Formula & Case & Theory & Remark & Result \\
\hline
substitutional titanium on an tungsten site in a-W$_4$N & mean over sites & PBEsol on r2SCAN geometries & not checked against measurements; a learned potential made the glass; only 2 sites gave a value; sites were chosen for an easy hop of the host's atom & binding energy to a neighbouring W vacancy (positive if they attract) 0.09 eV \\
Bi on W's site in amorphous W50Si20N30 & mean over sites & RPBE on r2SCAN geometries & not checked against measurements; a learned potential made the glass; some hops differ from the host atom's; only 1 site gave a value; sites were chosen for an easy hop of the host's atom & binding energy to a neighbouring W vacancy (positive if they attract) 1.89 eV \\
substitutional zinc on an tungsten site in a-W$_{64}$B$_{20}$N$_{16}$ & mean over sites & PBEsol on r2SCAN geometries & not checked against measurements; a learned potential made the glass; only 1 site gave a value; sites were chosen for an easy hop of the host's atom & binding energy to a neighbouring W vacancy (positive if they attract) 0.40 eV; barrier to hop into a neighbouring W vacancy 0.14 eV; activation energy of the vacancy hop relative to W's own (barrier difference less binding) -0.96 eV \\
Bi on W's site in amorphous W2C & mean over sites & PBEsol on r2SCAN geometries & not checked against measurements; a learned potential made the glass; some hops don't start from their lowest state; some hops differ from the host atom's; only 2 sites gave a value; sites were chosen for an easy hop of the host's atom & binding energy to a neighbouring W vacancy (positive if they attract) 0.44 eV; activation energy of the vacancy hop relative to W's own (barrier difference less binding) -1.35 eV \\
substitutional titanium on an tungsten site in a-Ni$_{55}$W$_{45}$ & mean over sites & PBEsol on r2SCAN geometries & not checked against measurements; a learned potential made the glass; only 1 site gave a value; sites were chosen for an easy hop of the host's atom & binding energy to a neighbouring W vacancy (positive if they attract) 0.03 eV; barrier to hop into a neighbouring W vacancy 0.33 eV \\
substitutional hafnium on an tungsten site in a-W$_{36}$Si$_{14}$N$_{50}$ & mean over sites & RPBE on r2SCAN geometries & not checked against measurements; a learned potential made the glass; only 2 sites gave a value; sites were chosen for an easy hop of the host's atom & binding energy to a neighbouring W vacancy (positive if they attract) 0.35 eV; activation energy of the vacancy hop relative to W's own (barrier difference less binding) -0.81 eV \\
substitutional gallium on an tungsten site in a-Ru$_{46}$W$_{28}$N$_{26}$ & mean over sites & RPBE on r2SCAN geometries & not checked against measurements; a learned potential made the glass; only 1 site gave a value; sites were chosen for an easy hop of the host's atom & binding energy to a neighbouring W vacancy (positive if they attract) -0.62 eV; activation energy of the vacancy hop relative to W's own (barrier difference less binding) -0.17 eV \\